DFT results

| Formula | System | Theory | Ti–OH bond length [Å] | Shortest Ti–O(aqua) bond length [Å] | Longest Ti–OH2 bond length [Å] |
|---|---|---|---|---|---|
| [Ti(OH)(H2O)5]²⁺(aq) | spin-1/2 octahedral complex | B3LYP-D4/C-PCM with no outer waters | 1.819 | 2.105 | 2.204 |